We ran DFT-PBEsol on Re substituting for Mn in Hf2MnB2 [P4/mbm] (1 in 6) and found that its substitution energy E_sub is -0.40 eV. When Pb substituting for Nb in Mg4ZrNb3N8 [R-3m] (1 in 6) is calculated with MACE-MPA-0 (machine-learned potential), the substitution energy E_sub is 5.46 eV. We ran DFT (r2SCAN) on a Bi_{Au} center in Au2AgAlTe4 [I-42m] (1/8 substitution) and found that its substitution energy E_sub is -0.15 eV. We ran rev-vdW-DF2 on a Mo_{Ir} center in NbIr3 [Pm-3m] (1/24 substitution) (remark: doubtful: it includes the strain energy of another functional's geometry) and found that its substitution energy E_sub is 0.93 eV. We ran rVV10 on Cl substituting for Se (site 1 of 4) in TaSe2 [P-6m2] (1 in 24) and found that its substitution energy E_sub is -0.94 eV. We ran r²SCAN+D3(BJ) on Cl substituting for Se (next to 1 Pt and 2 Sn) in VSn2PtSe8 [P2/m] (1 in 16) and found that its substitution energy E_sub is -1.17 eV. When a Pb_{In} center (next to 1 As and 3 P) in In2GaP2As [Cm] (1/12 substitution) is calculated with r²SCAN+rVV10 (remark: doubtful: it includes the strain energy of another functional's geometry), the substitution energy E_sub is 1.73 eV. When a Si_{Ga} center in Mg2PtGaO6 [R3] (1/4 substitution) is calculated with MACE-MPA-0 (machine-learned potential), the substitution energy E_sub is -2.86 eV. We ran DFT (r2SCAN) on a Cd_{In} center in InAl5PAs5 [P3m1] (1/4 substitution) and found that its substitution energy E_sub is 0.73 eV. We ran PET-OMat-S (machine-learned potential) on Hg substituting for Ag in Rb3KAg2P2 [Pm] (1 in 8) and found that its substitution energy E_sub is 0.30 eV. We ran N12 on a Mg_{In} center (6-fold site) in In3S4 [I41/amd] (1/12 substitution) (remark: doubtful: it includes the strain energy of another functional's geometry) and found that its substitution energy E_sub is -2.30 eV. We ran DFT (r2SCAN) on a Ga_{Si} center in Ba3Ge2Si2 [Immm] (1/10 substitution) (remark: doubtful: the cells may differ in a second way, such as a distortion that only some of them made, so their differences needn't come from the stated change) and found that its substitution energy E_sub is -0.45 eV. When a Lu_{Sr} center (3-fold site) in Sr2ZnAsBi [P-1] (1/12 substitution) is calculated with r²SCAN+SOC (remark: doubtful: it includes the strain energy of another functional's geometry), the substitution energy E_sub is 0.92 eV. When a Fe_{Ni} center in HfNiSi2 [P4/nmm] (1/8 substitution) is calculated with DFT (LDA) (remark: doubtful: it includes the strain energy of another functional's geometry), the substitution energy E_sub is 0.07 eV. We ran BLYP on Cd substituting for Li in Li2BaMg2Si2 [R-3m] (1 in 14) (remark: doubtful: it includes the strain energy of another functional's geometry) and found that its substitution energy E_sub is 0.74 eV. We ran DFT-PBEsol on a Zn_{Mg} center in MgY4Ga3 [P4/mmm] (1/4 substitution) and found that its substitution energy E_sub is -0.70 eV.